## HgCuAgGeTe₄ (space group I-4)
r2SCAN meta-GGA results
density: 6.52 g/cc
decomposition energy (negative if stable): 2 meV atom⁻¹
E_coh: 2.66 eV atom⁻¹
density of states at the Fermi level: 0.03 per eV per atom

## BiAl₂₇P₂₆ (space group F-43m), carriers: holes
HSE06 hybrid DFT results
HSE06 hole effective mass along the lightest direction: 0.71 m_e
mh* in the heaviest direction (HSE06): 0.71 m_e
assured DOS mass md* for holes from HSE06: 1.05 m_e
p-type Fermi surface complexity factor calculated with the HSE06 hybrid functional: 1.8
assured p-type complexity factor at the HSE06 level: 1.8
HSE06 minimum direct VB1–VB2 splitting near the VBM: 0.00 eV

## SnCdLi₂ (space group Fm-3m)
r2SCAN+rVV10 results
elongation of the Wulff polyhedron: 1
equilibrium morphology flatness: 1
mean specific surface energy of the Wulff polyhedron: 0.70 J/m2
ΔEf (5 nm particle): -0.225 eV atom⁻¹
Wadell sphericity of the Wulff polyhedron: 0.95

## chalcopyrite ZnGeSb2 (space group I-42d), interstitial Mn
the study of a defect (r2SCAN, against HSE06's band edges) results
mid-gap defect formation energy in the most favourable chemical-potential limit: 1.62 eV
formation energy of the interstitial with the Fermi level at midgap, referenced to the pure element: 1.28 eV

## V₃NaO₇ (space group Pnma)
r2SCAN+U results
V/N: 12.5 Å³/atom

## lithium magnesium orthosilicate (space group Pc), neutral vacancy on the Si sublattice (VSi)
r2SCAN meta-GGA results
change in total cell magnetization due to one vacancy: 0.00 μ_B

## DyRhIn (space group P-62m)
r2SCAN+rVV10 results
bulk modulus B0: 113 GPa

## CdZn4Te4S (space group I-4)
r2SCAN+rVV10 results
modulus of elasticity in shear: 24 GPa
Young's modulus of elasticity: 62 GPa